Simulation summary

HfZrMoCu in P4mm by SCAN → ΔH_f -0.16 eV per atom
GeSnSSe in Cm by HSE06 (remark: doubtful: it relaxed to a cell whose proportions differ from the given one's by over 8%; without LO-TO splitting) → highest optical phonon frequency at Γ 294 1/cm
V3Mn2Fe in P4/mmm by r2SCAN (remark: doubtful) → compression modulus 102 GPa
Y2AsN in P4/mmm by r2SCAN → volumetric mass density 5.532 g/cm3, mean NN distance 2.710 Å, average nearest-neighbor distance around N (CN = 6) 2.715 Å, average nearest-neighbor distance around As (CN = 6) 2.715 Å
M'-type yttrium tantalate, +2% isotropic strain within the (100) plane by PBEsol (remark: without LO-TO splitting) → highest optical phonon frequency at Γ 796 1/cm [expt.: unstrained YTaO4 (M' (modified monoclinic), P2/c): highest zone-centre phonon 818 cm⁻¹ (powder, Raman-active modes only, Raman spectroscopy)]
BeMn3O6 in R3 by PBEsol → net magnetization 0.10 Bohr magnetons per atom
AlB2P2As in Imm2, at 2.5 GPa by PBEsol → lowest optical-branch frequency at the BZ center (negative for an imaginary mode) 102.3 1/cm
Al3As2Sb in Imm2 by LDA (remark: doubtful) → hole eff. mass (directional harmonic avg.) 0.206 m_e
Al4SbBi3 in P-43m by TASK → calculated energy band gap 1.32 eV
chalcopyrite magnesium silicon phosphide by PBEsol → compression modulus 76 GPa
V3Mo3Ni2 in R32 by OFR2 → average DOS within approximately ±0.4 eV of the Fermi level 1.164 states/eV per atom, spin polarization near the Fermi level 5.71 %, largest local spin magnetic moment μ_spin 0.332 Bohr magnetons
TaWMo2N4 in P-3m1 by vdW-DF2 → calculated energy band gap 0.00 eV
ZrNbSn in I4/mmm, +1% isotropic strain within the (110) plane by MS0 → volume per atom 21.2 Å³/atom
CsRb3Te2 in P-4m2 by WC → volume per atom 52.0 Å³/atom
MgMnPt2 in Cmmm by PBEsol+DMFT → largest long-lived d-shell local moment in the paramagnetic state 3.986 Bohr magnetons, largest instantaneous d-electron local moment 4.080 Bohr magnetons
Cd2Mg2SeS3 in C2 by TASK → hole eff. mass (directional harmonic avg.) 0.653 m_e
silicon telluride in P-31m by rVV10 → volume per atom 29.2 Å³/atom
CsRb2InBr3Cl in Pm, +1.6% biaxial strain in the (001) plane by PBEsol → strain energy E_s 0.944 meV per atom, average in-plane normal stress (+ tensile, − compressive) 0.240 GPa
LaCu5F8 in I-4m2 by PET-MAD-S 1.6 (machine-learned potential) (remark: without LO-TO splitting) → highest optical phonon frequency at Γ 556 1/cm
Hg2BeSeTe2 in Imm2, pressure: 3 GPa by PBEsol+D3(BJ) → volume per atom 25.8 Å³/atom
TlSrBr3 in R3c by LDA → volume per atom 35.6 Å³/atom
TiZr2Al in I4/mmm by r2SCAN → ΔH_f -0.26 eV per atom
InGa3Al2P6 in Cm by PBEsol → speed of sound (longitudinal, polycrystalline) 6.208 km s⁻¹, speed of sound (shear waves, polycrystal) 3.515 km s⁻¹, Θ_D (elastic) 421.4 K
RbLiAg2Te2 in P-3m1 by PBEsol → ΔH_f -0.59 eV per atom
InGaAlAs3 in Imm2 by PBEsol → volume per atom 24.5 Å³/atom
MgZrPtAg in F-43m by PET-OMAD-S (machine-learned potential) → ΔH_f -0.58 eV per atom
Al2Ga2SbAs3 in Pmm2, +1.5% isotropic strain within the (001) plane by GFN1-xTB (tight binding) → volume per atom 24.2 Å³/atom
ZrGe2O6 in P-31m by PBEsol → isotropic shear modulus μ (Hill approximation) 117.8 GPa, aggregate Young's modulus Y (VRH) 300.8 GPa, C11 397.5 GPa, C12 163.5 GPa, C13 152.3 GPa
Li3Tl2Br5 in C2/m, +0.5% isotropic strain within the (001) plane by HSE06 → calculated smallest valence-to-conduction band gap at the same k-point 4.283 eV
AgAuIn4 in P4/mmm by OFR2 → average DOS within approximately ±0.4 eV of the Fermi level 0.349 states/eV per atom
Zr2SSe2Te in Pm, +1.6% [001] uniaxial strain by HSE06+D3(BJ) → volume per atom 24.9 Å³/atom
AgGa2AsTe2 in I-4m2 by r2SCAN (remark: without LO-TO splitting) → highest optical phonon frequency at Γ 248 1/cm